First-principles data

Within PET-OMat-S (machine-learned potential), HgSnBi2 [P4/mmm] is found to have a ΔE relative to the Fm3̄m configuration of 17.35 meV atom⁻¹.
intermetallic Sr₂HgSn [P4/mmm] (P4/mmm atomic arrangement with 67% mixed pairs) was studied in LDA (remark: doubtful: it includes the strain energy of another functional's geometry), where its ΔE relative to the Fm3̄m configuration equals 61.28 meV atom⁻¹.
Within r2SCAN, barium uranium chromium oxide (Ba₂UCrO₆) [P4/mmm] (P4/mmm atomic arrangement with 33% mixed pairs) (remark: doubtful: it includes the strain energy of another functional's geometry) is found to have a ΔE relative to the Fm3̄m configuration of 70.58 meV atom⁻¹.